{"formula": "cubic CsKUBr6", "sg": "F-43m, #216", "xc": "GGA-PBEsol", "lattice parameter a [Å]": 10.88, "mass density [g/cc]": 4.580, "avg. NN distance rNN [Å]": 2.991}
{"formula": "tetragonal SrMgCoGa2", "sg": "P4/mmm, #123", "case": "antiferromagnetic order between adjacent (001) planes", "xc": "GGA-PBEsol", "lattice parameter a [Å]": 4.602, "c [Å]": 4.766, "mass density [g/cc]": 5.105, "avg. NN distance rNN [Å]": 2.508}
{"formula": "rhombohedral Na2AgTlF6", "sg": "R3, #146", "case": "under 7.5 GPa pressure", "xc": "HSE", "lattice parameter a [Å]": 5.754, "c [Å]": 13.93, "mass density [g/cc]": 5.891, "avg. NN distance rNN [Å]": 2.156, "smallest first-neighbour distance of thallium [Å]": 2.116, "longest Tl–neighbour distance in the first coordination sphere [Å]": 2.189}
{"formula": "KZnCoH6", "sg": "P312", "xc": "GGA-PBEsol", "lattice parameter a [Å]": 4.406, "c [Å]": 5.605, "mass density [g/cc]": 2.986, "avg. NN distance rNN [Å]": 1.674, "smallest first-neighbour distance of potassium [Å]": 2.480, "longest K–neighbour distance in the first coordination sphere [Å]": 2.480}